Calculated properties

Formula; Symmetry; Case; Theory; Result
Gd2In; #194; -; DFT (r2SCAN); computed E_g 0.00 eV
CdZn2S3; #156; -; DFT-PBEsol; average electron effective mass 0.15 m₀
copper sesquioxide (Cu2O3); #43; -; PET-OMAD-S (machine-learned potential); K_0 104 GPa
Ni3In2Sn; P6/mmm; -; DFT-PBEsol; formation energy from the elements -0.25 eV/atom
Ga2Al2AsSb3; #156; -; PET-OMat-S (machine-learned potential); formation energy from the elements -0.16 eV/atom
Mg5HgO6; C2/m; -; hybrid DFT (HSE06); mean Mg–neighbor distance (6 nearest neighbors) 2.145 Å
Ti3Zn2Ga; #123; -; r2SCAN+SOC; volume per atom 15.3 A^3/atom
Be2Al2Si2P5N; #1; uniaxial [100] strain of -3.6%; TM; computed E_g 0.69 eV
CrCo5; P4/mmm; -; AM05; "density of states N(E) averaged over approximately E_F ± 0.2 eV 1.333 states/eV per atom; electron spin polarization in an energy window around E_F -44.62 %; maximum spin magnetic moment on a single atom 1.653 Bohr magnetons"
In5AlSb5As; P3m1; -; DFT (r2SCAN); "mass per unit volume 5.372 g/cc; average nearest-neighbor distance 2.746 Å; lattice constant a 4.541 Å; unit-cell edge length c 22.24 Å; average of the 4 shortest interatomic distances from the Sb site 2.796 Å"
CaMg2Au2; #139; -; vdW-DF2; formation energy from the elements -0.74 eV/atom
molybdenum triboride (MoB3); #166; (0001) in-plane biaxial strain of +2.4%; SCAN+rVV10; volume per atom 9.4 A^3/atom